Computed values

Compound & Symmetry & Functional & Result \\
\hline
La2Pd2In & Cmmm & DFT-r2SCAN & (ρλ)_max (worst transport axis) 25.7 ×10⁻¹⁶ Ω m² \\
Mg1 N3 Zr2 & Pnma, #62 & DFT-r2SCAN & imaginary dielectric function ε$_2$ (interband only) at 3 eV 3.5; imaginary dielectric function ε$_2$ (interband only) at 5 eV 6.2 \\
Ge2 Ni1 Pd1 & Pmn2$_1$, #31 & DFT-r2SCAN & main component V$_{zz}$ of the EFG tensor at Ni -1.02 ×10²¹ V/m²; electric field gradient asymmetry η at the nickel nucleus 0.82; absolute value of eQV_zz/h at the nickel nucleus 3.98 MHz; highest ν$_{NQR}$(Ni) 2.20 MHz; main component V$_{zz}$ of the EFG tensor at Pd 3.05 ×10²¹ V/m²; electric field gradient asymmetry η at the palladium nucleus 0.65 \\
F1 Fr3 H2 & Immm, #71 & DFT-HSE06 & calculated E$_{gap}$ 3.36 eV \\